Computed values

| Crystal | Symmetry | System | Theory | Remark | Result |
|---|---|---|---|---|---|
| cesium hexafluoroantimonate (CsSbF6) | R-3, No. 148 | - | DFT (r2SCAN) | - | density 4.23 g/cm³; energy above competing phases -99 meV/atom; cohesive energy 3.86 eV/atom |
| LiPbIO6 | P312, No. 149 | - | r2SCAN+rVV10 | - | formation energy -0.91 eV/atom |
| CsPtGa | P4/nmm, No. 129 | - | DFT (PBE) | - | formation energy -0.37 eV/atom |
| AlN with Mg impurities at 10^15.5 cm⁻³, grown at 1300 °C under conditions corresponding to 1 on a scale from anion-poor (0) to anion-rich (1) | - | - | r2SCAN | - | Fermi level at 300 K 0.299 eV; log10 of the solubility per cm³ 19.10; supersaturation -2.21 eV |
| NaLuO2 | C2/c, No. 15 | - | DFT (r2SCAN) | - | density 7.47 g/cm³; energy above competing phases -142 meV/atom; cohesive energy 5.83 eV/atom |
| LiAl3B2O8 | P21/c, No. 14 | - | DFT (r2SCAN) | - | density 3.60 g/cm³; energy above competing phases -2 meV/atom; cohesive energy 6.38 eV/atom |
| Ca2MnIrSi2 | P-4m2, No. 115 | - | DFT (r2SCAN) | - | volume 19.8 Å³/atom |
| LaUSe2 | R-3m | - | DFT (r2SCAN) | - | volume 27.2 Å³/atom |
| CoNiSi | Pnma, No. 62 | - | DFT (r2SCAN) | - | largest atomic moment 0.56 μB; magnetisation 0.23 T; size of the spin polarisation at Fermi level 37 %; lead of parallel spins over the best other order 7 meV per magnetic atom |
| AcAl11GeO17N2 | Cmc21, No. 36 | - | DFT (r2SCAN) | - | density 4.94 g/cm³; cohesive energy 6.31 eV/atom |
| ordered In0.25Al0.75N | Pm, No. 6 | - | DFT (r2SCAN) | - | volume 11.5 Å³/atom |
| Si: the Si(001) surface with 3 O and 3 H added, structure f49647 | - | - | PBEsol | - | energy from the start -0.21 eV |
| IrBe | Pm-3m, No. 221 | (211) surface | DFT (r2SCAN) | - | surface energy 3.03 J/m2 |
| ThPt6B2 | P6/mmm, No. 191 | - | DFT (r2SCAN) | - | formation energy -0.78 eV/atom |
| NbReO6 | C2, No. 5 | start: r²SCAN | G0W0@r2SCAN | - | least direct gap by G0W0 from r2SCAN 2.88 eV; excess of the least direct gap over the band gap by G0W0 from r2SCAN 0.02 eV |
| Pd5Pb4 | P-3m1, No. 164 | - | r2SCAN+rVV10 | - | density 12.10 g/cm³; cohesive energy 4.02 eV/atom; states at Fermi level 0.463 per eV per atom |
| ThHfN2 | R-3m, No. 166 | - | DFT (r2SCAN) | - | volume 14.1 Å³/atom |
| SnS, doped with 10^20.1 cm⁻³ Na, grown at 400 °C with anion share 0.9 | - | - | r2SCAN | - | log10 of the holes per cm³ 20.11; acceptor level 0.00141 eV; supersaturation -0.0902 eV |
| PrRh2P2 | P4/nmm, No. 129 | - | DFT (r2SCAN) | 4f moments left out | magnetic moment 0.00 μB/atom |
| cesium perrhenate (CsReO4) | I41/a, No. 88 | - | DFT (r2SCAN) | - | volume 21.4 Å³/atom |
| Ba3Er2O5Te | P4/mmm, No. 123 | - | DFT (r2SCAN) | - | volume 20.7 Å³/atom |
| ZrIrZn | Pnma, No. 62 | (210) surface | PET-MAD, on structures that it relaxed and DFT didn't | on (210), nearest to Ir | energy of CH4's fragments side by side by a learned potential, which relaxed the structures -0.64 eV |
| MgO: MgO with 2 B and 1 N added, and 1 Mg and 1 O removed, in charge state +1, structure 0b2615 | - | - | PBEsol | - | energy from the start -0.46 eV |
| Tl3AsTeS2 | P212121, No. 19 | - | HSE06+D3 | - | volume 27.7 Å³/atom |
| Rb3WO4F | P63mc | - | DFT (r2SCAN) | - | formation energy -2.45 eV/atom |
| InP containing 2×10¹⁴ C atoms/cm³ and strained by +0.6% | - | - | effective-mass theory with HSE06 parameters and dopant level, in ionisation statistics | - | freeze-out temperature 57.2 K |
| Cd(pyrazine)(triazine)NbOF5 | - | - | r2SCAN-D4 | - | binding of CO2 47.8 kJ/mol; binding of C2H2 48.4 kJ/mol; binding of Xe 30.7 kJ/mol |
| (CH3)2BCl (T = 100 °C) | - | - | B3LYP-D3(BJ) saddle energies with OrbMol vibrations in transition-state theory and a hole-coating simulation | - | log10 of the exposure that coats the hole, in Pa·s 1.41 |
| Zn2NF | Pna21 | - | DFT (r2SCAN) | - | volume 13.2 Å³/atom |
| LaPdBi | Pmmn, No. 59 | (001) surface | r2SCAN+rVV10 | - | work function 3.05 eV |
| NbAsSe2 | R-3m, No. 166 | (0001) surface | DFT (r2SCAN) | - | surface energy 0.04 J/m2 |
| SiO2: α-quartz with 2 C, 1 N and 1 H added, and 2 Si removed, structure e9a594 | - | - | PBEsol | - | energy from the start -0.17 eV |